Computed values

Calculations on MgAg2SiSe4 (I-4) (on the lattice of MgAg2SiS4) with LDA yield an electron effective mass of 0.14 m_0. Calculations on β-LiAl (Fd-3m) (+2% biaxial strain in the (111) plane) with r2SCAN yield an average volume per atom of 16.6 Å^3/atom.